DFT results

Y2ZrGaN (P4/mmm) by r2SCAN => quadrupole coupling size (N) 0.761 MHz, highest NQR line (N) 0.570 MHz
CaCu2F8Sr (#82) by r2SCAN+U => quadrupole coupling size (Ca) 0.360 MHz, highest NQR line (Ca) 0.077 MHz